{"formula": "rock-salt TiN", "case": "P on the N site, 1 out of 16", "xc": "rSCAN", "electronic density of states near the Fermi level (within about 0.4 eV) [states/eV per atom]": 0.416}